{"formula": "V_O–H complex near the a-Al2O3/a-InGa3Zn2O8 interface", "case": "0.3 Å into the a-InGa3Zn2O8 from interface 1", "xc": "HSE06", "remark": "one site in one model; includes a wider rearrangement of the stack; a lower structure may be missing; the passivant doesn't stay bonded at the defect; its depth differs with its charge; not checked against measurements", "energy to release H to an interstitial site 5.5 Å into amorphous InGa3Zn2O8, Fermi level at the VBM of amorphous InGa3Zn2O8 [eV]": -0.31, "binding energy versus interstitial H 5.5 Å into amorphous InGa3Zn2O8, positive if bound, EF at the center of the a-InGa3Zn2O8 band gap [eV]": -0.31, "Eb(H) referenced to H interstitial 5.5 Å inside a-InGa3Zn2O8, bound > 0, EF = EC of a-InGa3Zn2O8 [eV]": -0.31}